Simulation summary

| crystal | case | theory | ground-state Bader charge of Be [e] | change in Be Bader charge relative to the perfect crystal [e] |
|---|---|---|---|---|
| alpha-BeO | Hᵢ-V_Be complex, charge -1, atom: Be with 4 O at 1.57 to 1.69 Å, 2.6 Å from the defect | r²SCAN | 1.72 | 0.00 |